DFT results

formula	space group	system	functional	result	experiment
perovskite NaSbO$_{3}$	-	-	GGA-PBE	ρ 5.41 g/cc; formation energy with respect to competing phases 91 meV/atom; cohesive energy per atom 4.13 eV/atom	NaSbO3 (R-3): density 4.8 g/cm³ (powder, commercial grade, about 95% pure)
Tl$_{4}$TeO$_{5}$	I4/m, No. 87	-	r2SCAN+rVV10	magnetic moment per atom 0.0 μB per atom	-
nickel manganese sulfide (NiMn$_{3}$S$_{4}$)	Fmm2, No. 42	-	r2SCAN+rVV10	V/N 20 Å³/atom	-
barium cobalt iron oxide (BaCoFe$_{3}$O$_{7}$)	P1, No. 1	-	r2SCAN+U	magnetic moment per atom 0.0 μB per atom	-
SrCaHf2O6	Pmc21	-	r²SCAN	E$_{f}$ -3.6 eV/atom	-
FeCoCuTl$_{2}$S$_{4}$	P4$_{2}$22, No. 93	-	HSE06+D3	magnetic moment per atom 0.0 μB per atom	-
Lu2MgSe4	Imma	-	HSE06	K$_{HSE06}$ 50 GPa; HSE06 shear modulus G 33 GPa; Young's modulus E from the HSE06 hybrid functional 81 GPa	-
cobalt zinc germanide (CoZnGe)	Cmce, No. 64	-	r²SCAN	largest site-resolved magnetic moment 0.99 μB; magnetic polarization J 0.00 T; magnitude of the spin polarization at the Fermi level 0.0 %; FM stabilisation energy against the most favourable competing order -5.7 meV per magnetic atom	-
intermetallic MnNi$_{2}$Be	Fm-3m, No. 225	-	r²SCAN	largest site-resolved magnetic moment 3.42 μB; magnetic polarization J 1.35 T; magnitude of the spin polarization at the Fermi level 19 %; FM stabilisation energy against the most favourable competing order 101 meV per magnetic atom	-
Al$_{2}$Ti$_{5}$C$_{3}$ MAX phase	-	-	r²SCAN	shear elastic modulus 132 GPa; modulus of elasticity in tension 310 GPa	-
CuOHCl	P2$_{1}$/c, No. 14	-	a test of r2SCAN+rVV10's magnetic order (no splitting calculated)	HSE06-calculated average altermagnetic (AM) splitting of opposite-spin bands 0.000 eV	-
CoGeO$_{3}$	R-3, No. 148	double counting: following, kelvin: 600	PBEsol+DMFT at 600 K, paramagnetic	E$_{g}$ (DMFT, paramagnetic) 3.7 eV; largest long-lived local moment along one axis in paramagnetic DMFT 2.9 μB; largest instantaneous local magnetic moment along one axis from DMFT 2.90 μB	-
lithium niobium sulfide (Li$_{3}$NbS$_{4}$)	Pmn2$_{1}$, No. 31	-	HSE06	theoretical minimum direct band gap 2.34 eV	-
NbTcO4	P21	-	r²SCAN	magnetic moment per atom 0.0 μB per atom	-
ordered SrBr$_{0.5}$Cl$_{1.5}$	Pn-3m, No. 224	-	r2SCAN+rVV10	K 38 GPa; shear elastic modulus 13 GPa; modulus of elasticity in tension 35 GPa	-
Be$_{4}$OF$_{6}$	P2$_{1}$, No. 4	-	r²SCAN	E$_{f}$ -3.4 eV/atom	-